| Compound | Space group | Functional | Density of states within about 0.2 eV of the Fermi level [states/eV per atom] |
|---|---|---|---|
| Ba2Ag4Sn3Pb | P-4m2 | GGA-PBEsol | 0.488 |